optB88-vdW//rev-vdW-DF2 gives the CH<sub>3</sub>CO adsorbate on Mo(321) (remark: the same calculation in rev-vdW-DF2 missed its lab check) a formation energy (against CH4(g), H2O(g) and H2(g)) of 0.53 eV.

DD-PBE0 gives the O<sub>2</sub> interstitial in amorphous In-Zn oxide with a cation ratio of In:Zn = 1:2 (at a site beside a void where it rests at charge 0 as a triplet O2 molecule, with O bonded to In at 2.52 Å, In at 2.55 Å, and O bonded to Zn at 2.49 Å, Fermi level at the conduction band minimum, against O2 gas) (remark: a learned potential made the glass; not checked against measurements, and a related check on crystals missed; without dispersion; one site in one model; includes a lasting rearrangement of the glass) a formation energy (charge -2) of -0.33 eV.

HISS predicts that one added water molecule (whole or as two hydroxyls) in amorphous Ga-Zn oxide (Ga:Zn = 1:1) (at a site beside a void where it rests at charge 0 as two hydroxyls, with O bonded to Zn at 2.10 Å, Zn at 2.16 Å, Ga at 2.16 Å, and O bonded to Ga at 1.88 Å, Zn at 2.17 Å, Zn at 2.44 Å, Fermi level at the conduction band minimum, against water vapour) (remark: a learned potential made the glass; not checked against measurements, and a related check on crystals missed; without dispersion; one site in one model) has a formation energy (charge 0) of -0.95 eV.

r²SCAN+rVV10//rev-vdW-DF2 predicts that the CCCH<sub>2</sub>CH<sub>2</sub>CCCHCH ring adsorbed on Ru(0001) (remark: the same calculation in rev-vdW-DF2 missed its lab check) has a formation energy (against CH4(g) and H2(g)) of 8.38 eV.

optB88-vdW//rev-vdW-DF2 predicts that NH2 adsorbed on Rh(111) precovered with 6.0 N per nm² (1.01 nm² cell) (remark: the same calculation in rev-vdW-DF2 missed its lab check on clean surfaces; the layer has a lower arrangement that the search missed) has a formation energy (against NH3(g) and H2(g)) of -0.32 eV and a change in adsorption energy from the clean surface (positive if weaker) of 0.16 eV.

HSE06 (relaxed in HSE06) gives chlorine interstitial in a-InGaZnO<sub>4</sub> (at a site where it rests at charge -1 as a chloride ion, with Cl bonded to Ga at 2.59 Å, Zn at 2.60 Å, In at 2.65 Å, In at 2.86 Å, Fermi level at the conduction band minimum, against ½Cl2) (remark: a learned potential made the glass; not checked against measurements; one site in one model) a formation energy (charge -1) of 0.42 eV.

HISS predicts that V_O near the SiO<sub>2</sub>/Si<sub>3</sub>N<sub>4</sub> interface (0.2 Å into the amorphous Si3N4 from interface 1, at a site bonded to 2 Si, Fermi level at the VBM of amorphous Si3N4, against O2 molecules) (remark: one site in one model; the defect moves or rebonds away from this site; not converged with the cell's size; not checked against measurements) has a formation energy (charge +2) of 5.18 eV.

RPBE//rev-vdW-DF2 gives the SiHBr<sub>2</sub> adsorbate on (021)-oriented C49 TiSi<sub>2</sub> terminated by its Si plane (lattice constants a < c < b) (remark: the same calculation in rev-vdW-DF2 missed its lab check) a formation energy (against HBr(g), SiH4(g) and H2(g)) of -1.59 eV.